Simulation summary

HSE06 (partly with r2SCAN force constants) + T-matrix and Boltzmann transport predicts that W on C's site in 3C-SiC [F-43m] (charge +2, W relaxed off the site, no free-carrier scattering, 1e20 defects/cm³) (remark: the same calculation in r2SCAN missed its lab check on dopants that give free carriers; the defect's scattering is probably a little low; may not be converged in the phonon mesh; from a small supercell, whose images affect the defect strongly) has a suppression of the phonon thermal conductivity at room temperature of 76 % and an increase in thermal resistivity at room temperature of 5.8 m K/kW.